Calculated properties

We ran RPA@r2SCAN on tetragonal S2SiSnY4 (I-4m2) and found that its energy of mixing from Y2SiS and Y2SnS in the I41/amd structure is 17.43 meV/atom.